Simulation summary

NaCsGe₂F₆ (space group #6) by DFT-r2SCAN → minimum optical phonon frequency ω_min at the Γ point (imaginary modes negative) 32.19 cm^-1